DFT-PBEsol gives monoclinic ordered CdGeAs0.5P1.5 (C2, #5) a longitudinal speed of sound in a polycrystal of 4.877 km/s, a transverse speed of sound in a polycrystal of 2.667 km/s and an elastic Debye temperature of 312.3 K. SCAN0 predicts that tetragonal SnCaS2 (P4/nmm, #129) (started as Pmn21) has an energy relative to the P21/m structure of 0.08 meV/atom. DFT-HSE06 predicts that orthorhombic Cd2Zn2RhSc (Imm2, #44) has a mean distance from Cd to its 6 nearest neighbours of 2.649 Å. DFT (LDA) gives LaAlSi (P-6m2) (on the lattice of LaAlGe) a lowest optical phonon at the zone centre (negative if imaginary) of 100.5 cm⁻¹. evGW0@r²SCAN gives trigonal SrH2CdO2Cl2 (P3m1, #156) a calculated band gap of 5.58 eV. DFT (LDA) predicts that Pb2Zn2S3Te (Pm) (remark: doubtful: it includes the strain energy of another functional's geometry) has a formation energy of -0.53 eV/atom. Stillinger-Weber (force field) predicts that rhombohedral ordered HgSe0.5Te0.5 (R3m, #160) (+4.5% biaxial strain in the (11-20) plane) has a lowest optical phonon at the zone centre (negative if imaginary) of 27.08 cm⁻¹. mBEEF predicts that YCo4Ga (F-43m) has a formation energy of -0.20 eV/atom. PET-OMat-S (machine-learned potential) gives tetragonal CuAuPt2 (P4/mmm, #123) a lowest optical phonon at the zone centre (negative if imaginary) of 86.53 cm⁻¹. PET-OMat-S (machine-learned potential) predicts that cubic Be4Se3O (P-43m, #215) has a shear modulus (Hill average) of 67.30 GPa, a Young's modulus (Hill average) of 163.3 GPa, a highest zone-centre vibration of the computed cell of 636.1 cm⁻¹, an energy of mixing from BeSe and BeO in the F-43m structure of 261.6 meV/atom, a Poisson's ratio (Hill average) of 0.213 and a longitudinal speed of sound in a polycrystal of 6.638 km/s. DFT-HSE06 predicts that MoSi2-type Au2Al (I4/mmm) (+0.5% biaxial strain in the (001) plane) has a lowest optical phonon at the zone centre (negative if imaginary) of 87.30 cm⁻¹. rev-vdW-DF2 gives hexagonal GeS2 (P6_3/mmc, #194) a density of states within about 0.2 eV of the Fermi level of 0.420 states/eV per atom and an energy relative to the I-42d structure of 391.9 meV/atom. DFT-HSE06 gives tetragonal CdNiYSi2 (I-4m2, #119) (on the lattice of YNiZnSi2) a density of states within about 0.2 eV of the Fermi level of 0.178 states/eV per atom. DFT-r2SCAN gives moissanite-6H (SiC) (+2.4% biaxial strain in the (0001) plane) a strain normal to the (0001) plane of -0.392 %. DFT-PBEsol gives monoclinic Mg3BeTe4 (Cm, #8) (-1% uniaxial strain along [010]) a static dielectric constant of 8.5. DFT (LDA) predicts that Rb2AsCl5 (I4mm) has a shear modulus (Hill average) of 10.12 GPa, a Young's modulus (Hill average) of 25.61 GPa, an elastic constant C11 of 29.03 GPa, an elastic constant C12 of 10.15 GPa and an elastic constant C13 of 14.37 GPa.